Within G0W0@r2SCAN (with r2SCAN's spin-orbit coupling added), monoclinic Cd$_{2}$Cs$_{2}$O$_{3}$ [P2$_{1}$/m, no. 11] is found to have a smallest direct bandgap in single-shot GW (G₀W₀) with spin–orbit effects of 2.59 eV and a computed difference between the direct and fundamental band gaps (G0W0+SOC) of 0.00 eV.
Within G0W0@r2SCAN (with r2SCAN's spin-orbit coupling added), monoclinic SnHgAg$_{2}$TeS$_{3}$ [Cm, no. 8] is found to have a smallest direct bandgap in single-shot GW (G₀W₀) with spin–orbit effects of 0.55 eV and a computed difference between the direct and fundamental band gaps (G0W0+SOC) of 0.00 eV.